Computed values

Crystal; Case; Method; Remark; Result
amorphous InGaZnO4 (a-InGaZnO4); "In atom (neighbours O at 2.04, 2.07, 2.12, 2.20 and 2.33 Å; nearest metal Zn at 3.24 Å), pristine structure from quench run 6"; HSE06 ΔSCF on r²SCAN geometries; "not checked against measurements; a learned potential made the glass"; In 3d core-level binding energy shift relative to the In average in the defect-free film -0.31 eV
amorphous indium gallium oxide with an atomic In:Ga ratio of 3:1; "In atom (with a share of the trapped electrons; neighbours O at 2.09, 2.10, 2.13 and 2.37 Å; nearest metal In at 2.98 Å; 3.73 Å from the defect) at interstitial H (charge -1; as a hydroxyl; nearest metals In at 2.6 Å, In at 2.8 Å, In at 2.8 Å, In at 2.9 Å and Ga at 3.0 Å)"; r²SCAN ΔSCF; "not checked against measurements; a learned potential made the glass; the structure isn't a minimum in HSE06; it may ionize in a larger cell; metals trap two of the electrons, and in HSE06 such forms are almost never as stable as charge +1; includes a lasting rearrangement of the glass; without the cell's charged background, about 0.2 eV higher per unit of positive charge"; In 3d core-level binding energy shift relative to the In average in the defect-free film -0.15 eV
a-HfO2-coated a-In2O3; "In atom (bonded to 5 O at 2.09 to 2.19 Å; 2.6 Å from the defect's centre; 2.4 Å into the amorphous In2O3 from the interface) at an O vacancy with added 2 H (charge +4; 2.1 Å into the amorphous In2O3 from the interface) in a stack"; PBEsol ΔSCF on HSE06 geometries; "atoms' shifts narrowly missed their lab check; one small model of the interface; the passivant doesn't stay bonded at the defect"; "In 3d binding energy shift relative to the average inside the defect-free amorphous In2O3 0.26 eV; initial-state part of ΔEB(In 3d) w.r.t. the mean EB of interior sites in amorphous In2O3 with the defect absent 0.27 eV; final-state relaxation component of the indium 3d photoemission shift from the average line inside the amorphous In2O3 before the defect is introduced -0.01 eV"
amorphous In-Ga-Zn oxide (In:Ga:Zn = 4:2:3); "In atom (neighbours O at 2.09, 2.19, 2.22 and 2.29 Å; H at 1.74 Å; nearest metal Zn at 2.92 Å; 1.74 Å from the defect) at interstitial H (charge -1; as H on metal; nearest metals In at 1.7 Å, In at 2.4 Å, In at 3.1 Å, Zn at 3.3 Å and Zn at 3.6 Å)"; HSE06 ΔSCF on r²SCAN geometries; "not checked against measurements; a learned potential made the glass; usually not the lowest form at this charge; without the cell's charged background, about 0.2 eV higher per unit of positive charge"; In 3d core-level binding energy shift relative to the In average in the defect-free film -0.27 eV
amorphous phase of In-Ga-Zn-O with 3:2:1 cation stoichiometry; random atom, defectless; r²SCAN ΔSCF; "not checked against measurements; a learned potential made the glass"; "ΔBE(In 3d) relative to the In mean in the defect-free film (max of 4 sites) 0.28 eV; In 3d ΔBE spread (1σ over 4 sites) 0.18 eV; O 1s XPS binding-energy shift from the element's mean in the defect-free film (16-site average) -0.23 eV; shift in O 1s core-electron binding energy (ΔCEBE) from the O average of the film without defects, minimum of 16 sites -0.75 eV; ΔBE(O 1s) relative to the O mean in the defect-free film (max of 16 sites) 0.24 eV; O 1s ΔBE spread (1σ over 16 sites) 0.32 eV"
amorphous phase of In-Ga-Zn-O with 2:1:1 cation stoichiometry; "In atom (neighbours O at 2.16, 2.16, 2.22 and 2.34 Å; H at 1.74 Å; nearest metal In at 3.15 Å; 1.74 Å from the defect) at an O vacancy holding one H (charge +1; as H on metal; the missing O was bonded to 1 In and 2 Ga; nearest metals In at 1.9 Å, Ga at 2.4 Å, Ga at 2.7 Å, Zn at 3.2 Å and Zn at 3.3 Å)"; r²SCAN ΔSCF; "not checked against measurements; a learned potential made the glass; without the cell's charged background, about 0.2 eV higher per unit of positive charge"; In 3d core-level binding energy shift relative to the In average in the defect-free film 0.03 eV
amorphous phase of In-Ga-Zn-O with 1:1:4 cation stoichiometry; "In atom (with a share of the trapped electrons; neighbours O at 2.14 and 2.20 Å; nearest metal Zn at 2.62 Å; 3.81 Å from the defect) at an O vacancy holding one H (charge -1; as H on metal; the missing O was bonded to 1 Ga and 2 Zn; nearest metals Ga at 1.9 Å, Zn at 2.0 Å, Zn at 2.5 Å, Zn at 3.5 Å and Zn at 3.6 Å)"; HSE06 ΔSCF on r²SCAN geometries; "not checked against measurements; a learned potential made the glass; metals trap two of the electrons, and in HSE06 such forms are almost never as stable as charge +1; includes a lasting rearrangement of the glass; without the cell's charged background, about 0.2 eV higher per unit of positive charge"; In 3d core-level binding energy shift relative to the In average in the defect-free film -0.02 eV
amorphous phase of In-Ga-Zn-O with 5:1:6 cation stoichiometry; nearest metal to an H on metal at interstitial H (charge -1); LAK ΔSCF on r²SCAN geometries; "not checked against measurements; a learned potential made the glass; without the cell's charged background, about 0.2 eV higher per unit of positive charge; some sites include a lasting rearrangement of the glass; most sites probably have a lower form"; "In 3d core-level shift (CLS) averaged over 6 In sites and referenced to the mean In binding energy in the defect-free film -0.11 eV; lowest In 3d binding energy shift among 6 In sites with respect to the In average in the defect-free film -0.54 eV; In 3d binding energy minus its mean over In atoms in the defect-free film, highest of 6 sites where the atom in question is In 0.17 eV; Zn 2p core-level shift (CLS) averaged over 9 Zn sites and referenced to the mean Zn binding energy in the defect-free film 0.04 eV; lowest Zn 2p binding energy shift among 9 Zn sites with respect to the Zn average in the defect-free film -0.21 eV; Zn 2p binding energy minus its mean over Zn atoms in the defect-free film, highest of 9 sites where the atom in question is Zn 0.21 eV"
zinc blende InP; indium–phosphorus divacancy, charge -2, atom: In with 4 P at 2.52 to 2.59 Å, 4.0 Å from the defect; r²SCAN ΔSCF; "such values missed their lab check, which had only other elements; one k-point can split like atoms by about 0.3 eV"; "In 3d XPS chemical shift relative to the defect-free host -0.72 eV; In 3d BE shift due to initial-state effects, relative to the perfect lattice -0.70 eV; final-state contribution to the In 3d core-level shift relative to the perfect crystal -0.02 eV"
amorphous phase of In-Ga-Zn-O with 1:4:1 cation stoichiometry; "In atom (with a share of the trapped electrons; neighbours O at 2.11, 2.22, 2.22, 2.37 and 2.39 Å; nearest metal Ga at 2.77 Å; 1.86 Å from the defect) at an O vacancy holding one H (charge -1; as H on metal; the missing O was bonded to 1 In and 2 Ga; nearest metals Ga at 1.4 Å, In at 1.9 Å, Ga at 2.1 Å, In at 3.4 Å and Ga at 3.5 Å)"; LAK ΔSCF on r²SCAN geometries; "not checked against measurements; a learned potential made the glass; metals trap two of the electrons, and in HSE06 such forms are almost never as stable as charge +1; without the cell's charged background, about 0.2 eV higher per unit of positive charge"; In 3d core-level binding energy shift relative to the In average in the defect-free film -0.80 eV
amorphous indium zinc oxide with an atomic In:Zn ratio of 1:2; "In atom (with a share of the trapped electrons; neighbours O at 2.09, 2.30 and 2.31 Å; nearest metal Zn at 2.66 Å; 1.48 Å from the defect) at an O vacancy (charge 0; the missing O was bonded to 2 In and 2 Zn; nearest metals In at 1.5 Å, Zn at 1.9 Å, In at 2.6 Å, Zn at 3.0 Å and Zn at 3.0 Å)"; r²SCAN ΔSCF; "not checked against measurements; a learned potential made the glass"; In 3d core-level binding energy shift relative to the In average in the defect-free film 0.15 eV
amorphous phase of In-Ga-Zn-O with 3:1:1 cation stoichiometry; "In atom (neighbours O at 2.11, 2.13, 2.16, 2.16, 2.17 and 2.33 Å; nearest metal Zn at 3.11 Å; 2.46 Å from the defect) at interstitial H (charge +1; as a hydroxyl; nearest metals In at 2.4 Å, In at 2.5 Å, In at 2.6 Å, Ga at 3.1 Å and In at 3.1 Å)"; LAK ΔSCF on r²SCAN geometries; "not checked against measurements; a learned potential made the glass; without the cell's charged background, about 0.2 eV higher per unit of positive charge"; In 3d core-level binding energy shift relative to the In average in the defect-free film 0.08 eV
amorphous In-Ga oxide (In:Ga = 1:1); "In atom (with a share of the trapped electrons; neighbours O at 2.11, 2.19, 2.30 and 2.46 Å; nearest metal In at 2.93 Å; 3.68 Å from the defect) at interstitial H (charge -1; as a hydroxyl; nearest metals Ga at 2.3 Å, In at 2.5 Å, In at 2.7 Å, In at 2.7 Å and In at 2.9 Å)"; LAK ΔSCF on r²SCAN geometries; "not checked against measurements; a learned potential made the glass; metals trap two of the electrons, and in HSE06 such forms are almost never as stable as charge +1; without the cell's charged background, about 0.2 eV higher per unit of positive charge"; In 3d core-level binding energy shift relative to the In average in the defect-free film -0.60 eV
amorphous indium gallium oxide with an atomic In:Ga ratio of 2:1; "In atom (neighbours O at 2.06, 2.18, 2.21, 2.34 and 2.52 Å; H at 1.76 Å; nearest metal Ga at 3.25 Å; 1.76 Å from the defect) at interstitial H (charge -1; as H on metal; nearest metals In at 1.8 Å, In at 2.2 Å, Ga at 2.3 Å, In at 2.6 Å and Ga at 3.5 Å)"; LAK ΔSCF on r²SCAN geometries; "not checked against measurements; a learned potential made the glass; usually not the lowest form at this charge; without the cell's charged background, about 0.2 eV higher per unit of positive charge"; In 3d core-level binding energy shift relative to the In average in the defect-free film -0.04 eV
amorphous In2O3; "In atom (neighbours O at 2.07, 2.10, 2.13 and 2.22 Å; H at 1.94 Å; nearest metal In at 3.30 Å; 1.94 Å from the defect) at an O vacancy holding two H (charge +2; as one H on metal and a hydroxyl; the missing O was bonded to 4 In; nearest metals In at 2.0 Å, In at 2.1 Å, In at 2.7 Å, In at 2.8 Å and In at 3.8 Å)"; r²SCAN ΔSCF; "not checked against measurements; a learned potential made the glass; without the cell's charged background, about 0.2 eV higher per unit of positive charge"; In 3d core-level binding energy shift relative to the In average in the defect-free film 0.45 eV
amorphous phase of In-Ga-Zn-O with 2:1:3 cation stoichiometry; "In atom (with a share of the trapped electrons; neighbours O at 2.05, 2.27, 2.29 and 2.58 Å; nearest metal Zn at 2.59 Å; 4.78 Å from the defect) at an O vacancy holding one H (charge -1; as H on metal; the missing O was bonded to 2 In and 2 Zn; nearest metals Zn at 1.9 Å, In at 1.9 Å, Zn at 2.3 Å, In at 2.6 Å and Zn at 3.7 Å)"; LAK ΔSCF on r²SCAN geometries; "not checked against measurements; a learned potential made the glass; it may ionize in a larger cell; metals trap two of the electrons, and in HSE06 such forms are almost never as stable as charge +1; without the cell's charged background, about 0.2 eV higher per unit of positive charge"; In 3d core-level binding energy shift relative to the In average in the defect-free film -0.46 eV